Calculated properties

At the binary-encounter-Bethe (BEB) theory on Hartree-Fock orbitals with an ωB97M-V threshold level, gaseous CoI(CO)2 (name: dicarbonyliodocobalt) (remark: not checked against measurements; its ionization threshold is unsure) shows a total electron-impact ionization cross section at 10 eV of 0.561 Å², a total electron-impact ionization cross section at 12 eV of 1.83 Å² and a total electron-impact ionization cross section at 15 eV of 3.59 Å².